2H-WS2, Cl interstitial (Cl_i)
functional: HSE06
remark: a lower state may be missing; this method missed its lab check
highest stable defect charge state: 1 e
minimum stable charge state: -1 e

β-Ga2O3 [C2/m], C substituting for O (CO), Wyckoff position 4i, 3-fold coordinated by Ga, average bond length 1.87 Å
functional: r2SCAN with HSE06 band edges
remark: a further charge may be stable
highest stable defect charge state: 4 e
minimum stable charge state: -1 e

HfSiO4 [I41/amd], Al on Hf's site
functional: DD-RSH-CAM
remark: a further charge may be stable; this method missed its lab check
highest stable defect charge state: 1 e
minimum stable charge state: -1 e

zinc-blende CdS [F-43m], P substituting for S (PS)
functional: DD-RSH-CAM
remark: a charge may not be stable; this method missed its lab check
highest stable defect charge state: 3 e

MgO [Fm-3m], interstitial Al
functional: r2SCAN with HSE06 band edges
remark: a further charge may be stable; a lower state may be missing
highest stable defect charge state: 3 e
minimum stable charge state: 0.00 e

α-Si3N4, Y substituting for Si (YSi), Wyckoff 6c, CN = 4 (N), d_avg = 1.74 Å
functional: r2SCAN with HSE06 band edges
remark: a charge may not be stable; the carriers may be the host's own; this method missed its lab check
highest stable defect charge state: 3 e

wurtzite ZnO [P63mc], Pd substituting for Zn (PdZn)
functional: r2SCAN with HSE06 band edges
remark: a further charge may be stable
highest stable defect charge state: 1 e

2H-MoSe2 [P63/mmc], N interstitial (N_i)
functional: DD-RSH-CAM
remark: a lower state may be missing; this method missed its lab check
highest stable defect charge state: 1 e
minimum stable charge state: -1 e

normal spinel Al2MgO4, Cr substituting for Mg (CrMg)
functional: HSE06
remark: a charge may not be stable; the carriers may be the host's own; this method missed its lab check
highest stable defect charge state: 3 e

monoclinic ZrO2 [P21/c], Rh substituting for Zr (RhZr)
functional: DD-RSH-CAM
remark: the carriers may be the host's own; a charge may not be stable; a further charge may be stable
highest stable defect charge state: 5 e

C40 MoSi2, Cu interstitial (Cu_i)
functional: r2SCAN with HSE06 band edges
remark: a lower state may be missing; this method missed its lab check
highest stable defect charge state: 1 e
minimum stable charge state: 0.00 e

zinc-blende ZnSe [F-43m], interstitial Cu
functional: r2SCAN with HSE06 band edges
remark: a lower state may be missing
highest stable defect charge state: 1 e
minimum stable charge state: 0.00 e